Computed values

formula, space group, case, functional, result
yttrium aluminum tin germanide Y₂AlSnGe₂, #12, "(100) slab, 5.2 Å film", AM05, E_vac − EF 2.7 eV
scandium tantalum oxide ScTaO₄, #12, -, MACE-MPA-0 (machine-learned potential), E_f -3.4 eV per atom